DFT results

cubic MnCsCl<sub>3</sub> by r2SCAN+U+rVV10 → strain ε of the best symmetry-retaining coincidence lattice with ZnO(0001) 3.8 %, minimum matching area on ZnO(0001) within 2% lattice mismatch 102 Å², ε<sub>misfit</sub> for the best simple lattice match to Ni(001) without symmetry breaking 3.8 %, epitaxial strain on ZnO(0001) (best simple match) 3.8 %